triclinic C34H54S2 [P-1] was studied in rVV10, where its electron effective mass equals 4.12 mₑ.
Within r2SCAN-L, CsCN [Pmmn] is found to have an electron effective mass of 1.00 mₑ.
orthorhombic C4H6I2N2Zn [Cmcm] (4 GPa) was studied in HSE06+D3(BJ), where its electron effective mass equals 1.43 mₑ.
Within r2SCAN meta-GGA, monoclinic SrGe2I6 [C2/m] ((001) biaxial strain, ε = -1%) is found to have an electron effective mass of 0.47 mₑ.
LiScHf2O6 [R3] (on the lattice of LiScPb2O6) was studied in DFT (PBEsol), where its electron effective mass equals 1.82 mₑ.
Within DFT-LDA, tetragonal Ga2Se2Te [I4_1md] ((001) biaxial strain, ε = +1.5%) is found to have an electron effective mass of 0.35 mₑ.
Within DFT (PBEsol), β-cristobalite SiO2 [I-42d] (-2.4% biaxial strain in the (100) plane) is found to have an electron effective mass of 0.53 mₑ. Experiment gives SiO2 (amorphous) an electron mass of 0.5 m_e (film, tunnelling effective mass, thermally grown thin oxide, Fowler-Nordheim tunnelling).
Within TASK, rhombohedral GeBi2Te4 [R-3m] (uniaxial [11-20] strain of -1.2%) is found to have an electron effective mass of 0.21 mₑ.
Within WC, orthorhombic Si2CN4 [Aea2] is found to have an electron effective mass of 0.94 mₑ.
Within PBEsol+D3(BJ), trigonal Ca2CdO3 [P-3m1] is found to have an electron effective mass of 0.38 mₑ.
Within TM, orthorhombic C4H6Te2 [Fdd2] (remark: doubtful) is found to have an electron effective mass of 1.71 mₑ.
Within HSE06 hybrid DFT, cubic BeHg3S4 [P-43m] is found to have an electron effective mass of 0.14 mₑ.
BaSrZr2O6 [Imm2] (-1% uniaxial strain along [100]) was studied in AM05, where its electron effective mass equals 0.69 mₑ.
monoclinic iron phosphate [C2] was studied in DFT (PBEsol) (remark: doubtful), where its electron effective mass equals 5.27 mₑ.
Within r2SCAN meta-GGA, tetragonal NaCu2VS4 [P-42m] (uniaxial [110] strain of +1.2%) is found to have an electron effective mass of 2.90 mₑ.
Within r2SCAN meta-GGA, monoclinic BeCuGaS3 [Cc] (in the BeCuGaSe3 lattice) is found to have an electron effective mass of 0.22 mₑ.
CsRb3P2Br10 [Pmm2] was studied in r2SCAN+D3(BJ) (remark: doubtful), where its electron effective mass equals 0.62 mₑ.
rhombohedral HfSeI2 [R3m] was studied in DFT-LDA (remark: doubtful: it relaxed to a cell whose proportions differ from the given one's by over 8%), where its electron effective mass equals 1.04 mₑ.
Within EV93, rhombohedral indium oxide (uniaxial [1-100] strain of -4.5%) is found to have an electron effective mass of 0.20 mₑ. In experiments on unstrained In2O3 (Ia-3), the electron mass is 0.3 m_e (crystalline).
2H β-CuCNS was studied in mBEEF (remark: doubtful), where its electron effective mass equals 0.88 mₑ.
monoclinic C2H3AgClN [P2_1/m] (4.5 GPa) was studied in r2SCAN+D3(BJ), where its electron effective mass equals 1.63 mₑ.
Within mTASK, SrSnO3 [Imma] (+3.6% uniaxial strain along [010], other dimensions held) is found to have an electron effective mass of 0.32 mₑ.
tetragonal RbCl2 [I4/mmm] was studied in HISS, where its electron effective mass equals 1.37 mₑ.
monoclinic C15H7Cl2N4O2 [P2_1/c] (0.5 GPa) was studied in HSE12s, where its electron effective mass equals 0.85 mₑ.